DFT results

Sr₁₅Ti₁₆SnO₄₈ (Fmm2) by HSE06 -> volume 11.9 Å³ per atom
lanthanum disilicide (LaSi₂) (P6/mmm), (21-31) surface plane by r2SCAN -> WF 3.57 eV
Bi₄MgO₉ (P2/c) by r2SCAN -> net spin moment 0.00 Bohr magnetons per atom
Ca₆NiGe₅ (P2₁/m), (001) surface plane, spin polarisation off by PBEsol -> WF 2.47 eV
InSbSe₃ (P2₁/m) by r²SCAN+rVV10 -> B0 35 GPa
Hf₂TaNbC₄ (I-4m2) by r2SCAN -> shear modulus μ 215 GPa, Young modulus 516 GPa
LiRuZnSb (F-43m), (110) surface plane by r²SCAN+rVV10 -> surface energy σ 0.99 J m-2
SrSn2Bi (P4/mmm) by r²SCAN+rVV10 -> net spin moment 0.00 Bohr magnetons per atom
lutetium oxyselenide (Lu₂O₂Se) (I4/mmm) by r²SCAN+rVV10 -> E_form -3.34 eV per atom
MgIn₂HfSe₄ (P2/m) by r²SCAN+rVV10 -> B0 46 GPa
LaTh₂SbTe₂ (P-3m1), (01-12) surface plane by r2SCAN (remark: on (01−12), next to Th) -> energy barrier for dissociating gaseous H₂ on the surface (r²SCAN) 0.35 eV, r2SCAN E_act for H₂_ads dissociation 0.55 eV, energy of the H₂ dissociation transition state with the r2SCAN functional 0.35 eV, energy of dissociatively adsorbed H₂ with adjacent fragments, using the r²SCAN functional -0.17 eV
Ba₂ScSbO₃ (P4/nmm), (201) surface plane by r²SCAN+rVV10 -> WF 2.16 eV
Lu₂PtGa (Fm-3m), neutral Ga vacancy (V(Ga)) by r2SCAN -> ΔM_tot per vacancy 0.00 Bohr magnetons
Li3AsSe4 (I-42m) by r²SCAN+rVV10 -> volume 23.4 Å³ per atom
Sr₅CaSi₂O₁₀ (P2₁) by HSE06 -> net spin moment 0.00 Bohr magnetons per atom
Cu₆PdO₈ (Immm) by r2SCAN -> E_form -0.68 eV per atom